Simulation summary

We ran GGA-PBEsol on the band of the O-H stretch of hydrogen-bonded OH bonded to three Al (one mode per cell) on a-Al$_{2}$O$_{3}$ terminated by OH at an areal density of 7.2 nm⁻² (cell area 1.1 nm²) (remark: such values missed their lab check in r2SCAN+rVV10; one small patch, and a learned potential made the glass) and found that its band position (harmonic approximation) is 1602 1/cm. We ran r²SCAN on polar orthorhombic (Pca21) Hf0.5Zr0.5O2 with Ce on 6.25% of the cation sites ((001) film at -2% biaxial strain, one quasi-random Hf15Zr15Ce2O64 cell, single domain, axis 1 the long one and 3 along the polarization as counted from fluorite) (remark: not checked against measurements) and found that its elastic stiffness coefficient c44 (Voigt notation) is 92 GPa, its elastic stiffness coefficient c55 (Voigt notation) is 95 GPa and its elastic stiffness coefficient c66 (Voigt notation) is 141 GPa. When a single gas-phase pair of neutral Na and Te atoms (lowest electronic state found, relative to the separated-atom limit) is calculated with scalar-relativistic ωB97M-V (remark: not checked against measurements), the V(r = 0.7 Å) is 397.1 eV, the V(r = 0.8 Å) is 251.4 eV, the V(r = 0.9 Å) is 156.8 eV, the V(r = 1 Å) is 98.49 eV, the V(r = 1.1 Å) is 63.24 eV and the V(r = 1.2 Å) is 41.66 eV. We ran ωB97X-D3(BJ) on gaseous Sb(SH)3⁺ (doublet, cation of: tris(sulfanyl)antimony) and found that its energy of zero-point vibrations is 0.799 eV, its lowest vibrational frequency in the harmonic approximation is 88 1/cm and its harmonic wavenumber of the highest-frequency mode is 2735 1/cm. We ran r2SCAN on HSE06 geometries on Ti on Hf's site in monoclinic HfO2 in P21/c (charge -1, spin 1/2, about C1 symmetry, nucleus: Hf with 7 O at 2.04 to 2.29 Å, 3.22 Å from the atom with the most spin) and found that its atomic spin population (Voronoi partitioning) is 0.001 electrons. When a Ga atom (bonded to 5 O; 3.48 Å from the defect) at an O vacancy holding two H (charge 0; as two H on metals; the missing O was bonded to 1 In and 2 Ga; nearest metals Ga at 1.9 Å, Ga at 2.0 Å, In at 2.2 Å, In at 3.2 Å and Ga at 3.2 Å) in non-crystalline In-Ga oxide of metal composition In:Ga = 1:1 is calculated with HSE06 on r2SCAN geometries (remark: such values missed their lab check; a learned potential made the glass), the ⁷¹Ga quadrupolar coupling constant C_Q is -25.9 MHz. When the reaction Si(OH)$_{3}$-OTi(OH)$_{3}$ + HF$_{2}$⁻ (aqueous Si–O cleavage, Ti silicate cluster model) (3 additional explicit water molecules, 1 M etchant, associative pathway, not the lowest path found) is calculated with r2SCAN-D4/SMD//B3LYP-D4 (remark: this method missed its lab check; the metal has fewer neighbors than in many solids, so may react far more easily than its film; the metal may hold too few waters; forms with a further bridge, which can be much lower, were left out), the ΔG‡ at 25 °C (maximum rise in G from the reactants or any prior minimum) is 57.0 kJ mol⁻¹. We ran HSE06 + Boltzmann transport with a constant relaxation time on Ni$_{5}$Ga$_{3}$Sn$_{2}$ in Cmcm (r2SCAN-relaxed structure, a < c < b) (remark: the same calculation in r2SCAN missed its lab check on Hall coefficients for a constant mean free path; so anisotropic that a polycrystal's value can lie far from the mean) and found that its normal Hall coefficient at 295 K (low field along a, negative for n-type conduction) is 1.60 ×10⁻¹⁰ m³/C, its ordinary low-field Hall coefficient R$_{H}$ for B ∥ b at 295 K (negative for electrons) is 0.607 ×10⁻¹⁰ m³/C, its low-field ordinary Hall coefficient R$_{H}$ at 295 K for B ∥ c is 1.09 ×10⁻¹⁰ m³/C and its direction-averaged ordinary low-field Hall coefficient R$_{H}$ at 295 K (negative for electrons) is 1.10 ×10⁻¹⁰ m³/C. We ran HSE06 on r2SCAN geometries on an extra Mo atom in hydrogenated amorphous silicon, with 10% H (charge +1, Fermi level at mid-gap, mean over cells' lowest sites) (remark: not checked against measurements; a learned potential made the glass; charge or spin leaves the guest in some cells; an electronic state is unsure; the glass settled further in some cells) and found that its E$_{sol}$ vs. isolated Mo atom is -4.62 eV. When the product complex of the gas-phase abstraction Ni(dmap)2 + OH → Ni(CH3N(CH3)CH2C(CH3)O)(dmap) + H2O (doublet; dmap: 1-dimethylamino-2-propoxide) is calculated with ωB97M-V//ωB97X-D3(BJ) (remark: not checked against measurements), the H$_{rel}$ (298 K, separated reactants as zero) is -209.3 kJ mol⁻¹. When Cl$_\text{i}$ in zinc blende AlAs (at the global minimum of its migration energy profile) is calculated with GGA-PBEsol (remark: not checked against measurements), the lowest principal elastic dipole moment at charge +1 and E$_{F}$ = E$_{v}$ (positive sign: defect expands the lattice) is 5.1 eV, the middle eigenvalue of the elastic dipole tensor, charge state +1, E$_{F}$ at the valence band maximum (positive for lattice expansion) is 5.7 eV and the largest principal value of the elastic dipole tensor in charge state +1 with the Fermi level at the VBM (positive for lattice expansion) is 18.0 eV. When monolayer MoS$_{2}$ with 8.6 S per nm² replaced by O (1.40 nm² surface cell) is calculated with r2SCAN+rVV10, the avg. Bader partial charge, added O on 3 Mo is -1.05 e and the ⟨d(O–Mo)⟩ for added O bonded to 3 Mo is 2.117 angstrom. When the gas-phase dissociative ionization e⁻ + As(OMe)2 → As(OMe) + OCH3⁺ (rearranged) + 2 e⁻ is calculated with ωB97M-V//ωB97X-D3(BJ) (remark: not checked against measurements), the thermochemical threshold at 0 K is 10.18 eV. When the reaction [C4H9S]* + MoOCl4 → Cl* + [C4H9S]MoOCl3* at a full inhibitor layer of butanethiol (bound by BuSH → C4H9S* + ½ H2; 5.9 per nm²) on pristine Mo(110) (1.54 nm² supercell) is calculated with rev-vdW-DF2//r2SCAN+rVV10 (remark: not checked against measurements; the top may be a constrained point on the way into the layer), the TS energy relative to separated reactants is 0.55 eV. We ran DD-RSH-CAM on Mg$_\text{i}$ in sinoite (Si$_{2}$ON$_{2}$) and found that its nearest-neighbour Mg–O distance, charge state +2 is 2.19 angstrom and its nearest-neighbour Mg–O distance, charge state 0 is 1.89 angstrom. We ran RPBE//rev-vdW-DF2 on SiHF(ads) on NiSi$_{2}$(111) with Si termination (remark: the same calculation in rev-vdW-DF2 missed its lab check) and found that its formation energy relative to HF(g), SiH$_{4}$(g) and H$_{2}$(g) is -0.98 eV. When the gas-phase reaction HfCl4 + HOSiH2OSiH2OH → Hf(OSiH2OSiH2OH)Cl3 + HCl (path: direct proton transfer from the second OH; second reactant: a molecular model of a pair of neighbouring silanols; surface modeled: silica) is calculated with transition-state theory with Eckart tunneling on ωB97M-V//ωB97X-D3(BJ) (remark: not checked against measurements; overstated, as the saddle lies below the reactants), the log10 of the fraction of collisions leading to reaction at 100 °C (high-pressure limit) is 0.0, the log10 of the fraction of collisions leading to reaction at 200 °C (high-pressure limit) is -0.2, the log10 of the fraction of collisions leading to reaction at 300 °C (high-pressure limit) is -1.0 and the log10 of the fraction of collisions leading to reaction at 400 °C (high-pressure limit) is -1.7. When the surface step WF* + H* → W* + HF* on a W(110) surface is calculated with harmonic transition-state theory on r2SCAN+rVV10//rev-vdW-DF2 (remark: the same calculation in rev-vdW-DF2 missed its lab check on barriers; probably too high; only an estimate, as no saddle converged), the log10 of the forward reaction rate per site in s⁻¹ at unit coverages and 200 °C is -13.7, the log10 of the forward reaction rate per site in s⁻¹ at unit coverages and 300 °C is -8.6, the log10 of the forward reaction rate per site in s⁻¹ at unit coverages and 400 °C is -4.9 and the log10 of the reverse rate constant in s⁻¹ at 300 °C, per site at unit coverages is 12.4. When LiPdAl$_{2}$ in Fm$\bar{3}$m (cell and coordinates from the r²SCAN meta-GGA) is calculated with HSE, the areal ballistic conductance for transport normal to the (001) plane is 0.669 ×10¹⁵ S/m², the areal ballistic conductance for transport normal to the (110) plane is 0.681 ×10¹⁵ S/m² and the areal ballistic conductance for transport normal to the (111) plane is 0.726 ×10¹⁵ S/m². When gaseous OsI2⁺ (sextet, cation of: osmium diiodide) is calculated with PBE0-D3(BJ)//ωB97X-D3(BJ) (remark: the doublet is spin-contaminated, so the true gap may differ much), the electronic energy difference, doublet minus sextet is 0.73 eV. When the first transition state in the aqueous cleavage of the Si-Si bond of Si(SiH3)F2-SiH3 (a cluster model of silicon) by HF with HCl (3 further explicit waters, etchant at 1 mol/L, its parts already together, associative path; at this point: Si-F forms and H transfer) is calculated with B3LYP-D4/C-PCM, the internuclear distance of the scissile Si–Si bond to the leaving group is 2.343 angstrom, the imaginary frequency (absolute value) is 156 1/cm, the length of the forming Si–F bond is 2.323 angstrom and the ∠(forming bond, bond to LG) is 77 degrees. We ran scalar-relativistic CCSD(T) on an isolated pair of neutral Na and Ru atoms (lowest electronic state found, relative to the separate atoms) (remark: not checked against measurements) and found that its V(r = 1.2 Å) is 34.63 eV, its V(r = 1.3 Å) is 22.04 eV, its V(r = 1.4 Å) is 14.15 eV, its V(r = 1.5 Å) is 9.282 eV, its V(r = 1.6 Å) is 6.259 eV and its V(r = 1.8 Å) is 2.349 eV. We ran transition-state theory on r2SCAN+rVV10 on the reaction Ru(EtCp)2 → C14H17Ru* + H* (by C-H scission; Ru(EtCp)2 = bis(ethylcyclopentadienyl)ruthenium) at a full inhibitor layer of methoxytrimethylsilane (bound by SiMe3(OMe) → SiC4H11O* + ½ H2; 2.5 per nm²), less one molecule per cell, on bare Ru(0001) (1.57 nm² cell, gas at 10 Pa) (remark: not checked against measurements; a higher saddle may lie on the way; assumes that the H is carried off; with estimated vibrations) and found that its log10 of the net turnover frequency in s⁻¹ at 150 °C, neglecting competing reactions is 4.0, its log10 of the net turnover frequency in s⁻¹ at 250 °C, neglecting competing reactions is 3.2 and its log10 of the net turnover frequency in s⁻¹ at 350 °C, neglecting competing reactions is 2.5. When an NbOI2-type monolayer of NbOCl2 (at +2% biaxial strain, relaxed from a polar start) is calculated with r²SCAN (remark: not checked against measurements), the calculated VBM–CBM gap is 1.2 eV. We ran r2SCAN on r2SCAN+rVV10 geometries on the reaction Si-O + H2O → Si-OH + H-O of one molecule with one Si-O bond in amorphous La2Si2O7 (at one 1.64 Å bond picked as typical, with the attacked Si bonded to 4 O, and the leaving O to 1 Si and 2 La at angles of 95° and 118° to the bond) (remark: the same calculation in r2SCAN+rVV10 missed its lab check on reaction energies; a learned potential made the glass; other bonds change too; the search is unsure in glasses with a metal) and found that its reaction energy ΔE referenced to the isolated molecule and the bare glass, negative if favorable is 0.29 eV. When a suspended (001)-oriented film, 0.84 nm in thickness, of NiSi in Pnma (12 atomic planes, both sides ending in Si 0.59 Å above the adjacent Ni plane as cut, ordered H overlayer adsorbed on the upper side at 5.9 atoms nm⁻², current in the [010] direction at 300 K) is calculated with RPBE on rescaled r2SCAN geometries (remark: not checked against measurements), the ballistic electrical conductance per unit width with a rigid -0.2 eV shift of the Fermi level is 5.62 G₀/nm, the ballistic electrical conductance per unit width with a rigid -0.1 eV shift of the Fermi level is 6.43 G₀/nm, the ballistic electrical conductance per unit width with a rigid +0.1 eV shift of the Fermi level is 5.66 G₀/nm and the ballistic electrical conductance per unit width with a rigid +0.2 eV shift of the Fermi level is 5.34 G₀/nm. We ran r2SCAN+rVV10 on adsorbed HCOOH on clean RuO$_{2}$(110) (molecular adsorption, coverage 0.85 nm⁻²) (remark: the slab's magnetism is unchecked; the slab's magnetism is probably much exaggerated; at best metastable, as a reacted form is lower in r2SCAN+rVV10) and found that its shortest O_ads–Ru_surf bond distance is 2.12 angstrom, its shortest H-bond length, O-H···O, measured from the adsorbate's H to the acceptor O is 1.81 angstrom, its largest Δd(C-O) on adsorption is -0.045 angstrom, its largest Δd(O-H) on adsorption is 0.022 angstrom and its largest Δd(C-H) on adsorption is -0.006 angstrom. When an isolated neutral Al–Al atom pair (lowest electronic state found, head-on collision, vs. center-of-mass energy) is calculated with scalar-relativistic Hartree-Fock (remark: not checked against measurements), the minimum approach distance at an energy of 1 eV is 1.971 angstrom, the minimum approach distance at an energy of 3 eV is 1.795 angstrom, the minimum approach distance at an energy of 10 eV is 1.503 angstrom, the minimum approach distance at an energy of 30 eV is 1.147 angstrom, the minimum approach distance at an energy of 100 eV is 0.816 angstrom and the minimum approach distance at an energy of 300 eV is 0.596 angstrom. When an O vacancy holding one H in amorphous InGaZnO4 (cooled at 270 K/ps) (mean over sites) is calculated with r²SCAN (remark: a learned potential made the glass; not checked against measurements; the RPA puts such levels lower in energy; leaves out sites that trap nothing, so probably too deep for the whole film; some of its traps are shallow in r2SCAN, and may ionise in a larger cell), the charge-state transition level (+/-) under the CBM is -0.78 eV and the +1/-1 defect level depth below the conduction band edge (positive = below E$_{C}$), after any hop to a lower-energy site in each charge state is -0.89 eV. When V_O near the SiO$_{2}$/GaN interface on the polar faces of GaN (interface 2, GaN (000$\bar{1}$) (N face)/amorphous SiO$_{2}$, d = 4.8 Å into the SiO$_{2}$, site bonded to 2 Si atoms) is calculated with HSE (remark: one site in one model; a metastable level; this method missed its lab check; includes rebonding), the vertical charge transition level above the GaN VBM (charge +1 → 0) is 3.85 eV, the energy gained by relaxing the defect in charge state 0 from the geometry of charge state +1 is 2.91 eV and the total mass-weighted displacement, +1/0 is 10.4 amu^½ Å. We ran GGA-PBEsol on TiO$_{2}$ (rutile phase, 8-f.u. supercell, 1 Ti replaced with Si) (film orientation (110), coherent with MoO$_{2}$ substrate, space group Cm (No. 8), ideal rutile basis with a ≤ b, single domain, temperature 0 K, constant strain) (remark: the same calculation in r2SCAN+rVV10 missed its lab check; for one orientation of the dopants; the cell is polar, so this may be a frozen ferroelectric's response; undoped rutile TiO2 comes out much too soft) and found that its average static permittivity ⟨ε$_{s}$⟩ is 66.6, its out-of-plane ε(0) is 85.6, its static dielectric constant along a is 62.5, its b-axis static dielectric constant is 62.5 and its static relative permittivity along the c axis is 74.9. When a double S vacancy on adjacent sites, one on each face of the sheet, in unsupported monolayer 1T-SnS$_{2}$ is calculated with r2SCAN+rVV10 (remark: depends on the cell's size; not checked against measurements), the q = 0 formation energy w.r.t. α-S is 2.85 eV, the ΔE$_{f}$, neutral charge state, Sn-rich conditions is 1.47 eV and the ΔE$_{f}$, neutral charge state, S-rich conditions is 2.85 eV.